{"formula": "CuBTeS", "sg": "Cc", "xc": "r2SCAN", "modulus of elasticity in shear [GPa]": 53, "modulus of elasticity in tension [GPa]": 134}
{"formula": "Ge3Te4", "sg": "R-3m", "xc": "HSE06+D3", "4ph share of the total scattering rate of heat-carrying phonons at 300 K (HSE06 phonon BTE) [%]": 7.7, "thermal-conductivity-weighted median phonon mean free path at 300 K from HSE06 BTE calculations [nm]": 13.8, "increase in lattice thermal conductivity on isotopic purification at 300 K (HSE06) [%]": 1.6}
{"formula": "barium calcium germanide (BaCaGe)", "sg": "Pnma", "xc": "r2SCAN", "calculated Eg^dir [eV]": 0.47}
{"formula": "copper vanadium oxide (CuVO4)", "sg": "Imma", "xc": "r2SCAN+U+rVV10", "lattice thermal conductivity along the most conductive direction at 300 K (BTE, r2SCAN+U) [W/mK]": 16.19}